Simulation summary

Task: estimate the r2SCAN with HSE06 band edges result for a N-on-Zn antisite in Zn4P6ON12 in I-43m, No. 217.
Answer: no. of unpaired electrons for defect charge +2 1, no. of unpaired electrons for defect charge +1 0.00, no. of unpaired electrons for defect charge 0 1, no. of unpaired electrons for defect charge -1 0.00, no. of unpaired electrons for defect charge -2 1 and no. of unpaired electrons for defect charge -3 0.00

Q: What does r2SCAN with HSE06 band edges give for a Te vacancy defect in Sc6TeO12 in R-3, No. 148 (remark: further charges may be stable)?
A: The no. of unpaired electrons for defect charge -2 is 0.00, the no. of unpaired electrons for defect charge -5 is 1 and the no. of unpaired electrons for defect charge -6 is 0.00.

Task: estimate the r2SCAN with HSE06 band edges result for a Eu-on-Li substitution in Li4Ta3NbO12 in R3, No. 146 (3a site at (0, 0, 0)) (remark: further charges may be stable).
Answer: no. of unpaired electrons for defect charge +3 5, no. of unpaired electrons for defect charge +2 6 and no. of unpaired electrons for defect charge +1 7

Q: What does r2SCAN+rVV10 with HSE06 band edges give for a vanadium-on-Cd substitution in Cd3Se2S in Cc, No. 9 (4a site at (0, 0.08, 0))?
A: The no. of unpaired electrons for defect charge +1 is 2 and the no. of unpaired electrons for defect charge 0 is 3.